Formula	Symmetry	System	Method	Surface energy per unit area [J/m2]
RhZn2Al6	P-62m, No. 189	(10-10) facet, 12.3 Å thick layer	MACE-MPA-0 (machine-learned potential)	0.91